Pt₂BiSe₃ (R3̄m), indium atom occupying a bismuth lattice site, 1 of 4 replaced | SevenNet-l3i5 (machine-learned potential) (remark: doubtful: it includes the strain energy of another functional's geometry) | substitution energy -0.46 eV
TaW₂MoP₄ (P3m1), hafnium atom occupying a tungsten lattice site (site 1 of 2), 1 of 8 replaced | BEEF-vdW (remark: doubtful: it includes the strain energy of another functional's geometry) | substitution energy -1.72 eV
KAg₂AlF₆ (R3̄), calcium atom occupying a potassium lattice site, 1 of 4 replaced | DFT-PBEsol | substitution energy -1.84 eV
Cu₃AsS₄ (P4̄3m), vanadium atom occupying a copper lattice site, 1 of 12 replaced | PET-OMat-S (machine-learned potential) | substitution energy -1.33 eV
lanthanum yttrium oxide (P6̄m2), strontium atom occupying a lanthanum lattice site, 1 of 6 replaced | DFT-r2SCAN | substitution energy 3.48 eV
InGa₄N₅ (Imm2), arsenic atom occupying a nitrogen lattice site (next to 2 Ga and 2 In), 1 of 15 replaced | DFT (LDA) (remark: doubtful: it includes the strain energy of another functional's geometry) | substitution energy 3.00 eV
NaH₂S₂O₄ (C2), arsenic atom occupying a sulfur lattice site (2-fold site), 1 of 8 replaced | DFT-r2SCAN | substitution energy 1.02 eV
pyrite-type GeN2 (Pa-3), S substituting for N, 1 in 16 | DFT-HSE06 (remark: doubtful: it includes the strain energy of another functional's geometry) | substitution energy 4.80 eV
Nb₃AsTe₃ (P6₃/m), iodine atom occupying a tellurium lattice site, 1 of 18 replaced | DFT-PBEsol | substitution energy 0.30 eV
Sc5BiTe4 (C2/m), Se substituting for Te (site 1 of 2), 1 in 12 | DFT (LDA) (remark: doubtful: it includes the strain energy of another functional's geometry) | substitution energy -1.12 eV
LaAu₅ (P6/mmm), tantalum atom occupying a lanthanum lattice site, 1 of 6 replaced | DFT-PBEsol | substitution energy 4.65 eV
Pd₉Ag₂Sn (P4/mmm), indium atom occupying a tin lattice site, 1 of 4 replaced | DFT-HSE06 | substitution energy 0.20 eV
Ga₇Te₁₀ (R32), cobalt atom occupying a tellurium lattice site (site 2 of 5), 1 of 20 replaced | MACE-MPA-0 (machine-learned potential) | substitution energy 1.59 eV
Sn4Ge3Si9 (Pm), Al substituting for Sn (next to 2 Si and 2 Sn), 1 in 8 | DFT (LDA) (remark: doubtful: it includes the strain energy of another functional's geometry) | substitution energy 0.08 eV
CrCo₇ (Fm3̄m), molybdenum atom occupying a chromium lattice site, 1 of 4 replaced | MS0 (remark: doubtful: it includes the strain energy of another functional's geometry) | substitution energy 0.02 eV
MgMnSn4 (Fmmm), Fe substituting for Mn, 1 in 4 | DFT-r2SCAN | substitution energy 0.48 eV
bismuth-I, substitutional potassium dopant, 1 of 32 replaced | DFT-HSE06 | substitution energy 0.38 eV
Ba₂TiTaO₆ (Fm3̄m), tungsten atom occupying a tantalum lattice site, 1 of 4 replaced | WC (remark: doubtful: it includes the strain energy of another functional's geometry) | substitution energy 2.67 eV
HMnNiO₃ (Cmc2₁), silver atom occupying a manganese lattice site, 1 of 4 replaced | DFT-HSE06 | substitution energy 5.49 eV
Pt₃Bi₂Se₂ (I2₁3), palladium atom occupying a platinum lattice site, 1 of 12 replaced | r2SCAN+SOC (remark: doubtful: it includes the strain energy of another functional's geometry) | substitution energy -0.27 eV
CdZn2S3 (R3m), Sb substituting for Zn (site 1 of 2), 1 in 8 | r2SCAN+D3(BJ) | substitution energy 3.84 eV
Al₆As₅Sb (Pmm2), zinc atom occupying an aluminum lattice site (site 1 of 4), 1 of 12 replaced | PBEsol+D3(BJ) (remark: doubtful: it includes the strain energy of another functional's geometry) | substitution energy 1.29 eV
PtPdSi (Pm), As substituting for Si (site 3 of 3), 1 in 12 | DFT-HSE06 | substitution energy 1.38 eV
Sr2AgGa (P21/m), Ba substituting for Sr (next to 4 Ag and 3 Ga), 1 in 16 | DFT-r2SCAN | substitution energy 0.05 eV
Pd6Sn2P (P31m), Al substituting for Sn, 1 in 12 | DFT-HSE06 | substitution energy -1.03 eV
NbTi₅C₆ (P2/m), oxygen atom occupying a carbon lattice site (site 2 of 4), 1 of 24 replaced | DFT-r2SCAN | substitution energy -4.11 eV
Sc₁₀Ge₄N₃ (I4/mmm), sulfur atom occupying a nitrogen lattice site (site 1 of 2), 1 of 6 replaced | BEEF-vdW (remark: doubtful: it includes the strain energy of another functional's geometry) | substitution energy 2.51 eV
Hf₃S₅Te (P3m1), selenium atom occupying a tellurium lattice site, 1 of 4 replaced | r2SCAN+D3(BJ) | substitution energy -0.97 eV
AgGa₃As₂Se₂ (P4̄m2), indium atom occupying a gallium lattice site (next to 2 As and 2 Se), 1 of 12 replaced | DFT-HSE06 (remark: doubtful: it includes the strain energy of another functional's geometry) | substitution energy 0.21 eV
ZrTi₃Ge₃Si₅ (P2), indium atom occupying a germanium lattice site (next to 2 Ge, 3 Si, 3 Ti and 2 Zr), 1 of 9 replaced | DFT (LDA) (remark: doubtful: it includes the strain energy of another functional's geometry) | substitution energy 1.40 eV
Ga₄BAs₅ (I4̄), germanium atom occupying an arsenic lattice site (next to 4 Ga), 1 of 15 replaced | rVV10 (remark: doubtful: it includes the strain energy of another functional's geometry) | substitution energy 1.10 eV
YSc5InN7 (Cm), S substituting for N (site 3 of 7), 1 in 28 | r2SCAN+D3(BJ)-ATM (remark: doubtful: it includes the strain energy of another functional's geometry) | substitution energy 0.73 eV